DFT results

Within DFT (r2SCAN), Ag5 Cd7 La1 (No. 44) is found to have a formation energy of -0.17 eV per atom.
the Gd2 Sn1(10-10) surface (No. 194) was studied in DFT (r2SCAN), where its vacuum work function equals 3.20 eV.
the tetragonal calcium titanium oxide perovskite(100) surface was studied in r2SCAN+rVV10, where its VBM depth below vacuum equals 6.61 eV.
Within r2SCAN+rVV10, cadmium diarsenide (No. 98) is found to have a shear modulus of elasticity of 22 GPa and a Young's modulus of 57 GPa.
Within DFT (r2SCAN), Sc2 Si4 Ti3 (No. 62) is found to have a shear modulus of elasticity of 85 GPa and a Young's modulus of 208 GPa.
Within r2SCAN with independent particles and r2SCANh's gap, where absorption reaches 1 per μm, As32 Hg1 Mg7 Si16 Zn8 (No. 82) (gap: own, wavelength: 589, thickness: 500) is found to have a photon energy at which the absorption coefficient reaches 1 μm⁻¹ of 2.17 eV.
manganese(II) orthosilicate olivine (ion: Cu, by: interstitial, directions: 1) was studied in a learned potential (on structures that it relaxed and DFT didn't), where its MLIP migration barrier of interstitial Cu along the lowest-energy path equals 0.935 eV.
MAX-phase Ti2GaC was studied in DFT (PBEsol), where its net magnetic moment μ equals 0.00 μB per atom.